Simulation summary

Formula; System; Theory; Remark; Arrhenius activation energy of the reaction from the adsorbed state at 250 °C [eV]; log10 of the rate constant from the adsorbed state in s⁻¹ at 250 °C; log10 of the reverse rate constant in s⁻¹ at 250 °C; log10 of the probability of reaction per gas-surface collision at 250 °C
amorphous SiO2 with 4.1 OH per nm²; reaction Mo(CO)6 → Mo(CO)5* + CO, 1.45 nm² cell, gas at 10 Pa; transition-state theory on HSE06-D3(BJ)//r2SCAN+rVV10; "r2SCAN+rVV10 missed its lab check on sticking probabilities; one patch of a glass that a learned potential made; the slab has a lower form"; 1.12; 2.4; 9.4; -7.7